{"compound": "NiSbAsO6", "space_group": "P-31c", "method": "r2SCAN+U", "V_zz at the O nucleus [×10²¹ V/m²]": -12.9, "EFG asymmetry parameter η at the O site": 0.45, "size of the O NMR quadrupolar coupling C_Q [MHz]": 7.98, "highest-frequency O NQR line [MHz]": 2.31}
{"compound": "AgCO2N6", "space_group": "P2/c", "method": "DFT-r2SCAN", "V_zz at the C nucleus [×10²¹ V/m²]": -1.15, "EFG asymmetry parameter η at the C site": 0.62}
{"compound": "Ni2CoSc3", "space_group": "P4/mmm", "method": "DFT-r2SCAN", "V_zz at the Co nucleus [×10²¹ V/m²]": 1.72, "EFG asymmetry parameter η at the Co site": 0.00, "size of the Co NMR quadrupolar coupling C_Q [MHz]": 17.5, "highest-frequency Co NQR line [MHz]": 3.74, "V_zz at the Ni nucleus [×10²¹ V/m²]": 0.37, "EFG asymmetry parameter η at the Ni site": 0.00}
{"compound": "Ca3Ge3Mo2O12", "space_group": "Ia-3d", "method": "r2SCAN+U", "V_zz at the O nucleus [×10²¹ V/m²]": 9.55, "EFG asymmetry parameter η at the O site": 0.41, "size of the O NMR quadrupolar coupling C_Q [MHz]": 5.91, "highest-frequency O NQR line [MHz]": 1.72}
{"compound": "Mg3SrGeN4", "space_group": "I41/a", "method": "DFT-r2SCAN", "V_zz at the Sr nucleus [×10²¹ V/m²]": 7.25, "EFG asymmetry parameter η at the Sr site": 0.61, "size of the Sr NMR quadrupolar coupling C_Q [MHz]": 53.4, "highest-frequency Sr NQR line [MHz]": 8.63, "V_zz at the Ge nucleus [×10²¹ V/m²]": 4.35, "EFG asymmetry parameter η at the Ge site": 0.37}
{"compound": "ScRh6Sn4", "space_group": "P-6m2", "method": "DFT-r2SCAN", "V_zz at the Sc nucleus [×10²¹ V/m²]": -1.71, "EFG asymmetry parameter η at the Sc site": 0.00, "size of the Sc NMR quadrupolar coupling C_Q [MHz]": 9.12, "highest-frequency Sc NQR line [MHz]": 1.95}
{"compound": "Y8PdGe3Te4", "space_group": "R-3m", "method": "r2SCAN+rVV10", "V_zz at the Pd nucleus [×10²¹ V/m²]": -1.73, "EFG asymmetry parameter η at the Pd site": 0.00, "size of the Pd NMR quadrupolar coupling C_Q [MHz]": 27.7, "highest-frequency Pd NQR line [MHz]": 8.30, "V_zz at the Ge nucleus [×10²¹ V/m²]": -1.58, "EFG asymmetry parameter η at the Ge site": 0.96}
{"compound": "MnNi9Sb2", "space_group": "P4/mmm", "method": "DFT-r2SCAN", "V_zz at the Mn nucleus [×10²¹ V/m²]": 0.73, "EFG asymmetry parameter η at the Mn site": 0.00, "size of the Mn NMR quadrupolar coupling C_Q [MHz]": 5.79, "highest-frequency Mn NQR line [MHz]": 1.74, "V_zz at the Sb nucleus [×10²¹ V/m²]": 2.50, "EFG asymmetry parameter η at the Sb site": 0.00}
{"compound": "AuNi2Mg2Sc5", "space_group": "P4/mbm", "method": "DFT-r2SCAN", "V_zz at the Mg nucleus [×10²¹ V/m²]": 0.57, "EFG asymmetry parameter η at the Mg site": 0.78, "size of the Mg NMR quadrupolar coupling C_Q [MHz]": 2.76, "highest-frequency Mg NQR line [MHz]": 0.757, "V_zz at the Ni nucleus [×10²¹ V/m²]": 5.39, "EFG asymmetry parameter η at the Ni site": 0.93}
{"compound": "Ni4Co15V", "space_group": "P4/mmm", "method": "DFT-r2SCAN", "V_zz at the V nucleus [×10²¹ V/m²]": -0.66, "EFG asymmetry parameter η at the V site": 0.00, "size of the V NMR quadrupolar coupling C_Q [MHz]": 0.825, "highest-frequency V NQR line [MHz]": 0.177}
{"compound": "SrAu3Sc4O12", "space_group": "Im-3", "method": "DFT-r2SCAN", "V_zz at the Sr nucleus [×10²¹ V/m²]": 0.00, "V_zz at the Sc nucleus [×10²¹ V/m²]": -0.30, "EFG asymmetry parameter η at the Sc site": 0.00, "size of the Sc NMR quadrupolar coupling C_Q [MHz]": 1.58, "highest-frequency Sc NQR line [MHz]": 0.339, "V_zz at the O nucleus [×10²¹ V/m²]": 11.6}
{"compound": "Hf3Ag3S8", "space_group": "R-3m", "method": "DFT-r2SCAN", "V_zz at the Hf nucleus [×10²¹ V/m²]": 12.7, "EFG asymmetry parameter η at the Hf site": 0.20, "size of the Hf NMR quadrupolar coupling C_Q [MHz]": 1031, "highest-frequency Hf NQR line [MHz]": 220}
{"compound": "NpCd2PbO6", "space_group": "R3", "method": "r2SCAN+U", "V_zz at the Pb nucleus [×10²¹ V/m²]": 7.12, "EFG asymmetry parameter η at the Pb site": 0.01}
{"compound": "Ag2La", "space_group": "Imma", "method": "DFT-r2SCAN", "V_zz at the La nucleus [×10²¹ V/m²]": 6.49, "EFG asymmetry parameter η at the La site": 0.38, "size of the La NMR quadrupolar coupling C_Q [MHz]": 32.3, "highest-frequency La NQR line [MHz]": 6.83, "V_zz at the Ag nucleus [×10²¹ V/m²]": 8.33, "EFG asymmetry parameter η at the Ag site": 0.07}
{"compound": "Ca2Pd2Sn", "space_group": "Fdd2", "method": "DFT-r2SCAN", "V_zz at the Ca nucleus [×10²¹ V/m²]": -2.13, "EFG asymmetry parameter η at the Ca site": 0.46, "size of the Ca NMR quadrupolar coupling C_Q [MHz]": 2.10, "highest-frequency Ca NQR line [MHz]": 0.440, "V_zz at the Pd nucleus [×10²¹ V/m²]": -11.5, "EFG asymmetry parameter η at the Pd site": 0.75}
{"compound": "Sn2SiF8", "space_group": "C2/m", "method": "r2SCAN+rVV10", "V_zz at the Sn nucleus [×10²¹ V/m²]": -23.8, "EFG asymmetry parameter η at the Sn site": 0.22, "V_zz at the Si nucleus [×10²¹ V/m²]": -0.86, "EFG asymmetry parameter η at the Si site": 0.12}